NiSi2(110)/ML Sb2Te3 junction / r2SCAN+rVV10 / energy per unit area to separate the interface into unrelaxed slabs: 0.601 J m-2 / interlayer distance: 2.74 Å / WF of the contact: 4.80 eV / VL shift on addition of the two-dimensional layer: -0.405 eV
SiO2(110) (I-42d)/SrNiF6(10-10) heterojunction / r2SCAN+rVV10 with HSE06 band edges / hole barrier from SiO2 into SrNiF6: 0.953 eV / electron barrier from SrNiF6 into SiO2: 4.94 eV
TiSe2(0001) on a Pm(0001) substrate / r2SCAN+rVV10 / ideal work of separation: 2.46 J m-2 / minimum interfacial distance: 2.93 Å / contact potential across the interface: 2.13 eV
Al0.25Ga0.75N/In0.1875Ga0.8125N on Al0.25Ga0.75N(10−10) / HSE06 + spin-orbit coupling / electron barrier from Al0.25Ga0.75N into In0.1875Ga0.8125N: -0.774 eV / computed energy gap of Al0.25Ga0.75N: 3.78 eV
tantalum rhenium cobalt boride (Ta3Re3Co2B) in P-62m / r2SCAN / ΔE_f: -0.29 eV atom⁻¹
hafnium ruthenium antimonide (Hf6RuSb2) in P-62m / r2SCAN / first-step magnesium uptake by weight of starting material: 0.9 %
Ca2NH in Fd-3m / r2SCAN / ΔE_f: -0.94 eV atom⁻¹
P-3m1 MgCl2(0001) on C2/m MnPS3(001) / r2SCAN+rVV10 / ideal work of separation: 0.235 J m-2 / minimum interfacial distance: 3.75 Å / dipole potential step across the interface: -0.0394 eV